Calculated properties

With PET-OMat-S (machine-learned potential), we obtain for delafossite AgTaN2 (R-3m) a formation energy of -0.5 eV per atom. With SevenNet-l3i5 (machine-learned potential), we obtain for CoPdPt$_{2}$Ni$_{4}$ (Pmmm) a formation energy of -0.1 eV per atom. With DFT (LDA), we obtain for In2SeS (P63mc) a formation energy of -0.5 eV per atom. Calculations on HfTa$_{2}$C$_{3}$ (Immm) with PW91 yield a formation energy of -0.8 eV per atom. Calculations on MgZnSe2 (P3m1) with SevenNet-l3i5 (machine-learned potential) yield a formation energy of -1.0 eV per atom. With rev-vdW-DF2, we obtain for SnV$_{2}$CGe$_{2}$ (P3m1) a formation energy of 0.4 eV per atom. Calculations on MgZn2Se3 (P3m1) with PBEsol+D3 (remark: doubtful: it includes the strain energy of another functional's geometry) yield a formation energy of -0.8 eV per atom. Calculations on Li$_{2}$Nb$_{2}$O$_{3}$Se$_{3}$ (R3) with DFT-PBEsol yield a formation energy of -1.5 eV per atom.